[transition-state theory on r²SCAN+rVV10] amorphous Si3N4, surface groups: 4.3 NH2/nm² + 4.3 NH/nm², reaction Mo(CO)6 → MoC6O6(NH2)* (in which the surface's Si-N bond parts, with what it took from the surface in brackets) at a full inhibitor layer of acetylacetone (enol) (bound by Hacac + NH2* → C5H7O2* + NH3; 3.4 per nm²), in-plane cell area 1.16 nm², pressure of the gas 10 Pa (remark: not checked against measurements; from a constrained structure, not a true saddle; its edge-sharing tetrahedra may be unusually reactive; one patch of a glass that a learned potential made; the slab has a lower form; with estimated vibrations): log10 of the pre-exponential factor for the reaction from the adsorbed state in s⁻¹ at 250 °C = 12.2, log10 of the forward rate constant from the adsorbed state (s⁻¹) at 250 °C = -29.9
[r²SCAN+rVV10] amorphous hydrogenated silicon carbonitride (a-SiCN:H) containing 21 at.% hydrogen (Si46N32C26H28 model), reaction Si-H + HF → Si-F + H2 of one molecule with one Si-H bond, at one 1.47 Å bond picked for a low transition state, with the attacked Si bonded to 1 H, 2 N and 1 C, and the leaving H to 1 Si, with the molecule beside it, before it reacts (remark: the glass is a bond-switching model): Bader atomic charge Q of the attacked silicon centre = 2.88 e, net Bader charge on the departing H = -0.67 e, QTAIM charge of the molecule's F atom = -0.78 e, Bader charge on the transferred H atom = 0.69 e
[TASK on r²SCAN+rVV10 geometries] a shorted capacitor of wurtzite Al0.67Sc0.33N (0001) between Pt(111) electrodes, 8 cation planes thick, ordered alloy with zigzag chains of the rarer cation, at -2% biaxial strain, fcc Pt strained to fit the film, abrupt single-domain model (remark: the same calculation in r2SCAN+rVV10 missed its lab check; includes any change in the interface's bonding): ferroelectric modulation of the electron barrier height (polarisation away from minus towards the electrode) = -0.42 eV
[LC-ωPBE-D3(BJ)/SMD//B3LYP-D4] reaction in water in which peracetic acid oxidizes the Si–Si bond of SiF3–SiH3 (a molecular model of silicon), explicit solvation by 3 extra waters, 1 molar etchant, oxidation in more than one elementary step (remark: this method missed its lab check): Gibbs free energy of the reactant complex relative to the separated reactants at 25 °C = 30.2 kJ mol⁻¹, activation free energy ΔG‡ from the isolated reactants to TS1 at 25 °C (H transfer with formation of the Si-O bond) = 36.0 kJ mol⁻¹, free energy ΔG of the reaction intermediate referenced to infinitely separated reactants (adduct, 25 °C) = 28.9 kJ mol⁻¹, ΔG‡ of TS2 for Si–O formation with Si–Si cleavage, O–O cleavage and H transfer at 25 °C, measured from the separated reactants = 71.8 kJ mol⁻¹, Gibbs free energy of the product complex relative to the separated reactants at 25 °C = -515.2 kJ mol⁻¹
[rev-vdW-DF2] clean Si(001)-2×1, band of the O-H stretch of OH bonded to Si (one mode per cell) at the reacting site after the step H2O(g) → OH* + H* (at the two atoms of one dimer (bare Si and bare Si)), 2.4 nm² cell (remark: the product may have lower forms): harmonic wavenumber = 3661 1/cm
[PBEsol on HSE06 geometries] IGZO (P2/m), F_i-F_O, Ga and Zn ordered in rows, charge +2, spin 1, on the O site with 2 Ga and 2 Zn at a mean 1.99 Å, about C1 symmetry, nucleus: In with 6 O at 2.15 to 2.24 Å, 3.08 Å from the atom with the most spin (remark: the defect's images may have set the spin's place; the isotropic part lacks core polarization): Fermi contact hyperfine parameter a of ¹¹⁵In = -10.5 MHz, b(¹¹⁵In) (A∥ = a + 2b) = -0.15 MHz
[PBEsol ΔSCF on r²SCAN+rVV10 geometries] hydroxylated α-Al2O3(0001) slab carrying 15.3 bridging OH groups per square nanometer of surface, N atom (in C8H24N4Ta; bonded to 2 C and Ta; accepting an H bond from O; one of 4 alike) of the adsorbed product of the step O-H* + Ta(NMe2)5 → O-Ta(NMe2)4* + HNMe2, adsorbed at a surface density of 0.73 × 10¹⁴ per cm² (remark: its lab check passed, but had no case like this; the product may have lower forms): N 1s core ionization energy (relative to the vacuum level of the surface with no adsorbate, calibrated using one experimental peak) = 401.94 eV
[transition-state theory on ωB97M-V//r²SCAN+rVV10] a-Ta2O5 with an OH site density of 4.7 sites/nm², reaction O-H* + Ru(EtCp)2 → O-Ru(EtCp)* + EtCpH (Ru(EtCp)2 = bis(ethylcyclopentadienyl)ruthenium) at a full inhibitor layer of acetylacetone (enol) (bound by Hacac + OH* → C5H7O2* + H2O; 3.1 per nm²), in-plane cell area 1.27 nm², pressure of the gas 10 Pa (remark: not checked against measurements; crowded by its periodic images; no saddle was found; one patch of a glass that a learned potential made; the products lie above the transition state; the slab has a lower form; with estimated vibrations): log10 of net reaction events per site per second at 150 °C, disregarding competing reactions = -16.3, log10 of net reaction events per site per second at 250 °C, disregarding competing reactions = -13.5, log10 of net reaction events per site per second at 350 °C, disregarding competing reactions = -11.6
[r²SCAN+rVV10] polar orthorhombic (space group No. 29) Hf0.5Zr0.5O2 with Y on 6.25% of cation sites, compensating V_O on 1.56% and uncompensated V_O on 1.56% of O sites, mechanically free, single Hf15Zr15Y2O62 SQS, monodomain, long axis as 1, polarization as 3, sign of P taken from the fluorite reference (remark: not checked against measurements): elastic stiffness C11 = 365 GPa, elastic stiffness C22 = 379 GPa, elastic stiffness C33 = 369 GPa, elastic stiffness C23 = 125 GPa, elastic stiffness C13 = 114 GPa, elastic stiffness C12 = 147 GPa
[r²SCAN+rVV10] (11-20)-cut slab of B4 (wurtzite, P63mc) AlN with 10 cationic layers and vacuum on both sides, HF uptake: 1 per 27 Å² per face (remark: not checked against measurements): film-center polar displacement along the bulk polar direction divided by the bulk polar displacement = 100 %, magnitude of the in-plane relative cation–anion displacement in the middle of the slab = 0.588 Å, absolute value of the out-of-plane polar displacement u_OOP (cations relative to anions, slab centre) = 0.000 Å
[PBE0-D3(BJ)/SMD//B3LYP-D4 with 12 explicit outer waters] aqueous half-reaction [RuF(OH)(H2O)4]²⁺ + H⁺ + e⁻ ⇌ [RuF(H2O)5]²⁺ (remark: the method's mean absolute error on like measurements is 0.19 V): standard reduction potential on the SHE scale = 1.13 V
[transition-state theory on r²SCAN+rVV10] amorphous SiO2, reaction Si-O + NH3 → Si-NH2 + H-O of one molecule with one Si-O bond, at one 1.61 Å bond picked as typical, with the attacked Si bonded to 4 O, and the leaving O to 2 Si at an angle of 158° to the bond (remark: not checked against measurements; a learned potential made the glass; other bonds change too; may be several orders of magnitude too high; no tunnelling or back reaction): log10 per-bond rate (s⁻¹, equilibrated with 1 bar of gas, 25 °C) = -24.7